Simulation summary

| compound | symmetry | case | method | remark | result | expt. |
|---|---|---|---|---|---|---|
| rock-salt GaTe | Fm-3m | +0.5% uniaxial strain along [110] | HSE06 | - | calculated band gap Eg 0.00 eV | unstrained GaTe (monoclinic, C2/m): band gap = 1.7 eV |
| O6 P1 V1 Zn1 | Cm | - | HSE06 | - | calculated smallest direct gap 4.090 eV | - |
| Be1 Hg3 Se1 Te3 | Amm2 | - | HSE06 | - | electron effective mass 0.05 m₀ | - |
| CoAl3 | P63/mmc | +2.25% uniaxial strain along [0001], other dimensions held | HSE06 | - | calculated band gap Eg 0.00 eV | - |
| Al1 As1 C2 Mn4 | P-6m2 | spin polarisation off | HSE06 | - | density of states N(E) averaged over approximately EF ± 0.2 eV 0.470 states/eV per atom; E − EFM (FM-initialized reference) 1433 meV per Mn atom | - |
| Ag2CuInS4 | I-42m | +1.6% biaxial strain in the (001) plane | r2SCAN | - | E(ε) − E(0) 1.637 meV atom⁻¹; avg. in-plane stress (+ = tension) 0.697 GPa | - |
| As3 In7 P4 | R3m | 29% unlike-species pairs, R3m ordering | r2SCAN | - | volume 26.9 A^3/atom | - |
| Se3 Y2 | P-3m1 | under +0.75% shear between [1-100] and [0001] | GW (G0W0@PBEsol) | - | calculated smallest direct gap 2.465 eV; median photon energy of the optical transitions 5.391 eV | - |
| Cu2 Ge1 V1 | I4/mmm | - | PET-OMat-S (machine-learned potential) | - | Voigt–Reuss–Hill shear modulus 17.20 GPa; polycrystalline Young's modulus (Hill) 49.12 GPa; elastic stiffness c11 135.4 GPa; elastic stiffness c12 132.7 GPa; elastic stiffness c13 85.82 GPa; elastic stiffness c33 146.2 GPa | - |
| Al5 As1 N3 P1 | C222 | - | AM05 | doubtful: it includes the strain energy of another functional's geometry | energy relative to the Imm2 ordering -0.306 meV atom⁻¹ | - |
| fluorite-type PtAl2 | Fm-3m | - | MACE-MPA-0 (machine-learned potential) | - | longitudinal sound speed in the polycrystalline material 4.586 km s⁻¹; vt (polycrystal) 2.160 km s⁻¹; Debye temperature derived from elastic moduli 279.3 K | - |
| BaTa7O9 | P4/mmm | - | HSEsol | - | calculated band gap Eg 0.00 eV | - |
| Bi1 Lu5 Se4 | Immm | - | HSE06 | - | calculated band gap Eg 0.00 eV | - |
| Cu7In | Fm-3m | - | r2SCAN | - | lattice constant a 7.405 angstrom; D_calc 9.155 g/cm3; mean NN distance 2.618 angstrom | - |
| Ag3 Ir1 Ni1 Pt2 | Cm | lattice fixed to that of IrNiCu2Ag3 | PBEsol | - | net magnetization 0.15 μB/atom | - |
| Cd2 Ti1 Zn1 | P4/mmm | lattice fixed to that of TiZnIn2 | SevenNet-l3i5 (machine-learned potential) | - | Voigt–Reuss–Hill shear modulus 20.25 GPa; polycrystalline Young's modulus (Hill) 54.45 GPa; elastic stiffness c11 73.76 GPa; elastic stiffness c12 42.38 GPa; elastic stiffness c13 54.10 GPa; elastic stiffness c33 81.92 GPa | - |
| Cl2 Cr1 | P2_1 | - | HSE06 | - | net magnetization 0.00 μB/atom | - |
| C4Cl3CoO4Si | R3 | +1.5% uniaxial strain along [11-20], other dimensions held | rVV10 | - | E(ε) − E(0) 0.210 meV atom⁻¹; uniaxial stress (+ tensile, − compressive) 0.232 GPa | - |
| Mn1 Mo1 P2 | P6_3/mmc | - | PBEsol | - | elastic stiffness c33 391.2 GPa; elastic stiffness c44 198.1 GPa; maximum local spin moment 1.500 μB; isotropic Poisson ratio (VRH) 0.236; longitudinal sound speed in the polycrystalline material 7.510 km s⁻¹; vt (polycrystal) 4.415 km s⁻¹ | - |
| Ga4 Sn1 Te7 | Pc | - | MACE-MPA-0+D3(BJ) (machine-learned potential) | - | softest optical mode frequency at q = 0 (negative if unstable) 12.98 cm⁻¹ | - |
| As1 Ca1 H1 Mn1 | P4/nmm | pressure: 15 GPa | v2-sregTM | - | net magnetization 0.42 μB/atom | - |
| Ta3NbW2Co2 | Pmm2 | - | HSE06 | doubtful: a missing or small moment may come from starting with too little spin, or none | density of states N(E) averaged over approximately EF ± 0.2 eV 0.531 states/eV per atom | - |
| Co2 Ni1 Pt2 | R3m | - | LDA | - | net magnetization 1.00 μB/atom | - |
| Fe4 Mo3 Nb1 Ti4 | P2/m | pressure: 8 GPa | r2SCAN-L | - | density of states N(E) averaged over approximately EF ± 0.4 eV 1.022 states/eV per atom | - |
| In1 Ni2 | Cmcm | - | PBEsol+DMFT | - | largest paramagnetic-state d-shell local moment at long times 0.114 μB; largest instantaneous d-electron local moment 0.988 μB; mass enhancement m*/m 1.582 | - |
| Ag1 As3 Pt4 Sr2 | P-4m2 | - | N12 | - | calculated band gap Eg 0.00 eV | - |
| Cd2Cu5S7 | R3m | - | r2SCAN | - | E_f -0.35 eV/atom | - |
| Ge1 O4 Ti1 | I4_1/amd | lattice fixed to that of ZrGeO4 | DD-r2SCANH | - | calculated smallest direct gap 4.117 eV | - |
| MnBr3 | R-3 | spins ferromagnetic | HSE06 | - | net magnetization 1.00 μB/atom | - |
| Ca2 F8 Ge1 | C2/m | - | r2SCAN | - | volume 12.9 A^3/atom | - |
| As2 Ge2 Te5 | P-3m1 | under uniaxial strain of +1.5% in the [0001] direction | GLLB-SC | - | calculated band gap Eg 0.65 eV | - |
| Ti5Nb | Amm2 | -3% uniaxial strain along [001] | BLYP | - | calculated band gap Eg 0.00 eV | - |